SevenNet-0+D3(BJ) (machine-learned potential) gives ZnSnP2 (zinc tin diphosphide) [Fdd2] (I-4 order) an energy relative to the I-42d order of 0.000 meV/atom.